Crystal, Symmetry, Case, Theory, Result
TaS2, -, "sheet, -1% biaxial strain in its plane", DFT (PBE), "N(E) within ~0.2 eV of EF 0.492 states/eV per atom; elastic strain energy 2.583 meV atom⁻¹; average in-plane stress σ2D (+ tensile, − compressive) -1.230 N/m"
D022 NbAl3, -, -, AM05, N(E) within ~0.2 eV of EF 0.134 states/eV per atom
Hg2 Pt1, "P4/mmm, No. 123", +1.5% [110] uniaxial strain, DFT (PBEsol), N(E) within ~0.2 eV of EF 0.332 states/eV per atom; mean Fermi speed 9.199 10⁵ m/s; elastic strain energy 0.480 meV atom⁻¹; uniaxial stress (tension positive) 0.430 GPa
Ag2 Au3 In2 Si3, "Pm, No. 6", -, DFT (r2SCAN), N(E) within ~0.2 eV of EF 0.318 states/eV per atom